Simulation summary

Compound; Symmetry; System; Functional; Remark; Result
monoclinic HfO2; P21/c; F on O's site next to Mg on Hf's site; HSE06 hybrid DFT; "the host may rearrange around F_O–Mg_Hf(+1); shallow levels aren't counted"; highest charge state in which the defect is stable 1 e
4H-silicon carbide; P63mc, #186; complex formed by As on the Si site and an interstitial O atom; HSE06 hybrid DFT; shallow levels aren't counted; "highest charge state in which the defect is stable 1 e; lowest stable charge state q_min -1 e"